{"compound": "N replacing O, plus added H, near the interface of an amorphous HfO2 layer on amorphous In3GaZn2O8", "system": "at a depth of 6.4 Å in amorphous In3GaZn2O8 from interface 1", "method": "HSE06 hybrid DFT", "remark": "one site in one model; a metastable level; the glass itself may hold the carrier; the passivant doesn't stay bonded at the defect; this method missed its lab check", "+1/0 CTL referenced to the VBM of amorphous In3GaZn2O8 [eV]": 0.93}
{"compound": "O vacancy with added H near the amorphous Al2O3/amorphous In3GaZn2O8 interface", "system": "at a depth of 2.6 Å in amorphous In3GaZn2O8 from interface 1", "method": "r2SCAN meta-GGA", "remark": "one site in one model; one charge is only metastable; the glass itself may hold the carrier; the passivant doesn't stay bonded at the defect; includes a wider rearrangement of the stack; its depth differs with its charge; the same calculation in HSE06 missed its lab check", "+3/+1 CTL referenced to the VBM of amorphous In3GaZn2O8 [eV]": 1.41}